DFT results

Task: estimate the HSE06 hybrid DFT result for Zn on Hf's site in HfZrO4 (P-1) (an ordered alloy) (remark: this charge state isn't settled).
Answer: Zn–O nearest-neighbour bond length for charge 0 1.99 Å, distance of the Zn atom from the lattice site, charge 0 0.21 Å, Zn–O nearest-neighbour bond length for charge -2 2.00 Å and distance of the Zn atom from the lattice site, charge -2 0.14 Å